Calculated properties

SiGe2N4 (I-42d) | DFT-PBE | highest Γ-point phonon frequency of the simulation cell 874.1 1/cm | enthalpy of mixing ΔH_mix from the I4̄3d end members Si₃N₄ and Ge₃N₄ -3.603 meV/atom
ordered Ba₀.₅Sr₀.₅TiO₃ (Fm3̄m) | DFT-PBE | highest Γ-point phonon frequency of the simulation cell 749.9 1/cm
BaPbLaPO₆ (F4̄3m) | RPBE | highest Γ-point phonon frequency of the simulation cell 725.3 1/cm
ordered SrHf₀.₅Ti₀.₅O₃ (I4/m) | DFT-PBEsol | highest Γ-point phonon frequency of the simulation cell 822.5 1/cm
ordered Al₀.₂₅Ga₀.₇₅N (P4̄3m) | DFT-PBEsol | highest Γ-point phonon frequency of the simulation cell 692.7 1/cm | enthalpy of mixing ΔH_mix from the F4̄3m end members GaN and AlN 1.432 meV/atom
ordered Sn₀.₅Si₀.₅ (Cmc2₁) | DFT (r2SCAN) | highest Γ-point phonon frequency of the simulation cell 348.8 1/cm
Ge2BiSb3Te5Se3 (Cm) | PET-OMat-S (machine-learned potential) | highest Γ-point phonon frequency of the simulation cell 205.7 1/cm
CaMgF₄ (P4/mmm) | DFT-PBE | highest Γ-point phonon frequency of the simulation cell 438.3 1/cm
Sc₂Al₂SiO₈ (Cm) | SevenNet-0 (machine-learned potential) | highest Γ-point phonon frequency of the simulation cell 861.6 1/cm
Al2AsP (P-4m2) | DFT-PBE | highest Γ-point phonon frequency of the simulation cell 402.7 1/cm | enthalpy of mixing ΔH_mix from the F4̄3m end members AlAs and AlP 8.070 meV/atom
ordered Na₀.₅Li₀.₅H (P4/mmm) | PBE+D3(BJ) | highest Γ-point phonon frequency of the simulation cell 1079 1/cm | enthalpy of mixing ΔH_mix from the Fm3̄m end members NaH and LiH 74.47 meV/atom
TaNbCN (I4̄m2) | PET-OMAD-S (machine-learned potential) | highest Γ-point phonon frequency of the simulation cell 616.0 1/cm
Ga₂B₄N₃P₃ (Cm) | PET-OMAD-S (machine-learned potential) | highest Γ-point phonon frequency of the simulation cell 1373 1/cm
ordered Al₀.₇₅Ga₀.₂₅Te (I4̄2m) | DFT-PBEsol | highest Γ-point phonon frequency of the simulation cell 300.8 1/cm
ordered In₀.₅Al₀.₂₅Ga₀.₂₅As₀.₂₅Sb₀.₇₅ (Amm2) | DFT-PBEsol | highest Γ-point phonon frequency of the simulation cell 322.2 1/cm | enthalpy of mixing ΔH_mix from the Amm2 end members In₂Ga₂AsSb₃ and In₂Al₂AsSb₃ 9.330 meV/atom
Sc2YAlSi4O14 (C2) | DFT-PBE | highest Γ-point phonon frequency of the simulation cell 1071 1/cm